[r2SCAN+rVV10] galena (PbS) (Fm3̄m), Mo_Pb: distance from the Mo atom to its nearest neighbour, S (charge +4) = 2.42 Å, displacement of the Mo atom from the lattice site (charge +4) = 0.01 Å, distance from the Mo atom to its nearest neighbour, S (charge +3) = 2.49 Å, displacement of the Mo atom from the lattice site (charge +3) = 0.00 Å, distance from the Mo atom to its nearest neighbour, S (charge +2) = 2.53 Å, displacement of the Mo atom from the lattice site (charge +2) = 0.04 Å